Calculated properties

PBEsol (partly with r2SCAN force constants) + T-matrix and Boltzmann transport gives erbium at the silicon position (Er_Si) in 4H-carborundum (space group P6_3mc) (4H, Si(k) site, q = -1, defect concentration 1×10²⁰ cm⁻³, free-carrier scattering neglected) (remark: the same calculation in r2SCAN missed its lab check on dopants that give free carriers; from a small supercell, whose images affect the defect strongly) an average mass-only phonon-defect scattering rate at 2 THz of 3.2 ns⁻¹, an average mass-only phonon-defect scattering rate at 3 THz of 36 ns⁻¹, an average mass-only phonon-defect scattering rate at 4 THz of 500 ns⁻¹, an average mass-only phonon-defect scattering rate at 6 THz of 120 ns⁻¹, an average mass-only phonon-defect scattering rate at 8 THz of 60 ns⁻¹ and an average mass-only phonon-defect scattering rate at 12 THz of 67 ns⁻¹.